{"formula": "ordered ZnSe0.625Te0.375", "sg": "P3m1", "xc": "r²SCAN+D3(BJ)", "remark": "doubtful: it includes the strain energy of another functional's geometry", "enthalpy of formation [eV per atom]": -0.68}
{"formula": "ordered In0.5Ga2.5N2As", "sg": "P1", "xc": "vdW-DF2", "remark": "doubtful: it includes the strain energy of another functional's geometry", "enthalpy of formation [eV per atom]": -0.02}